At the r²SCAN level, an O vacancy with added 2 F near the interface of HfO2 on Si(001) (0.3 Å into the amorphous HfO2 from interface 1, the upper (001) face of Si against HfO2) (remark: one site in one model; the defect moves or rebonds away from this site; a nearby site is lower; not checked against measurements) shows a total binding energy with respect to 2 isolated F atoms (positive = stable), with the charge state held at 0 of 10.48 eV, a binding energy (positive if bound) relative to 2 free F atoms (Fermi level at the VBM of Si) of 10.48 eV, a binding energy (positive if bound) relative to 2 free F atoms (Fermi level at mid-gap of Si) of 10.48 eV and a binding energy (positive if bound) relative to 2 free F atoms (Fermi level at the CBM of Si) of 10.48 eV.
According to HISS, an O vacancy with added 2 F near the interface of amorphous Al2O3 on amorphous In3GaZn2O8 (0.4 Å into the amorphous Al2O3 from interface 1) (remark: one site in one model; a lower structure may be missing; not checked against measurements) has a −ΔE for the capture of 2 free F atoms, E_F at the VBM of a-In3GaZn2O8 of 2.40 eV, an energy released on binding 2 free F atoms, for E_F at mid-gap of amorphous In3GaZn2O8 of 5.58 eV and an energy released on binding 2 free F atoms, for E_F = E_CBM of amorphous In3GaZn2O8 of 8.77 eV.
At the HISS level, O vacancy with 2 added F atoms near the amorphous Al2O3/amorphous InGaZnO4 interface (6.6 Å into the amorphous InGaZnO4 from interface 2) (remark: one site in one model; a lower structure may be missing; not checked against measurements) shows a −ΔE for the capture of 2 free F atoms, E_F at the VBM of a-InGaZnO4 of 3.06 eV and an energy released on binding 2 free F atoms, for E_F at mid-gap of amorphous InGaZnO4 of 6.61 eV.
At the HISS level, O vacancy decorated with 2 F atoms near the (001) interface of monoclinic HfO2 on amorphous SiO2 (0.2 Å into the monoclinic HfO2 from interface 1) (remark: one site in one model; the defect moves or rebonds away from this site; includes a wider rearrangement of the stack; not checked against measurements) shows a binding energy (positive if bound) relative to 2 free F atoms (Fermi level at the VBM of monoclinic HfO2) of 0.92 eV and a binding energy (positive if bound) relative to 2 free F atoms (Fermi level at mid-gap of monoclinic HfO2) of 7.43 eV.